Simulation summary

Compound & Symmetry & System & Functional & Density of states N(E) averaged over approximately E$_{F}$ ± 0.4 eV [states/eV per atom] \\
\hline
TaNb$_{7}$ & I4/mmm, #139 & neutral tantalum vacancy, simulation box of 32 atoms & GAM & 1.415 \\
NbRu$_{3}$Ge$_{2}$ & P4/mmm, #123 & neutral ruthenium vacancy (13-fold site), simulation box of 24 atoms & r2SCAN & 0.603 \\